crystal  system  functional  remark  result
the gas-phase dissociative electron attachment e⁻ + GeMe(NH2)3 → Ge(NH2)3⁻ + CH3  -  B2GP-PLYP-D3(BJ)//ωB97X-D3(BJ)  not checked against measurements  0 K thermochemical threshold energy 1.83 eV
clean Ni(110) surface after uptake of 8.8 H atoms/nm²  reaction 1/2 H2(g) → H(surface), surface area of 0.68 nm² per cell  RPBE//r²SCAN+rVV10  r2SCAN+rVV10 missed its lab check; its electronic state is in doubt  average reaction energy from zero to this coverage -0.23 eV; avg. reaction energy, initial coverage 5.9 nm⁻², final coverage as stated -0.19 eV